Simulation summary

DFT-PBEsol predicts that rhombohedral KNbO3 (R3m) has a softest optical mode frequency at q = 0 (negative if unstable) of 176.7 1/cm.
vdW-DF-C09 predicts that Ba2SF2 (P-3m1) has a volume of 24.3 A^3/atom.
DFT (LDA) gives Na5Ge2 (R-3m) a ΔHf of -0.06 eV atom⁻¹.
mBJ gives ordered Cs0.75K0.25Au (Pm-3m) a me* of 0.46 m_0.
PET-OMat-S (machine-learned potential) predicts that Ga5N3P2 (R3m) has a volume of 15.1 A^3/atom.
GFN1-xTB (tight binding) gives InB3N4 (P-43m) a volume of 8.2 A^3/atom.
DFT-HSE06 gives AgZnAsO4 (I-4) a calculated minimum direct energy gap of 3.406 eV.
PET-OMAD-S (machine-learned potential) gives LaLuY2O6 (Pm) (remark: doubtful: it relaxed to a cell whose proportions differ from the given one's by over 8%) a volume of 14.1 A^3/atom.